Formula, System, Functional, Remark, "H projectile depth at deepest penetration (from the topmost host atom, positive downward) [Å]", Greatest recoil energy of any of the slab's atoms [eV]
"bare Si(100), with buckled dimers (p(2×2))", "one impact of a neutral 25 eV H atom, incident along the normal, aimed at a point 0.1 Å from the highest Si atom, on a line that passes 0.10 Å from Si at the top and 1.82 Å from Si 1.4 Å below the top, slab at 0 K", PBEsol molecular dynamics, "not checked against measurements; the pseudopotentials make the closest collision's repulsion too low; one trajectory, not a mean", -0.63, 3.64